MACE-MPA-0 (machine-learned potential) predicts that CoTe (P6_3/mmc, hexagonal) has a volume of 17.7 Å³ per atom. PET-OMAD-S (machine-learned potential) gives PdAgO2 (P2/m, monoclinic) a volume of 13.0 Å³ per atom. hybrid DFT (HSE06) gives CsBi2F7 (Cmmm) a volume of 19.9 Å³ per atom. OFR2 gives FeCoNi2 (P4/mmm, tetragonal) (under biaxial strain of -1% in the (001) plane) a volume of 10.5 Å³ per atom. HSE12s predicts that MgYCu4 (F-43m, cubic) has a volume of 16.1 Å³ per atom. MS-PBEl gives Be5NbO6 (C2/m) a volume of 8.0 Å³ per atom. PET-OMat-S (machine-learned potential) predicts that Sc3Pd2Mg (P4/mmm, tetragonal) has a volume of 19.8 Å³ per atom. CAM-B3LYP+SOC predicts that In2Ti2O7 (C2/m) has a volume of 13.6 Å³ per atom.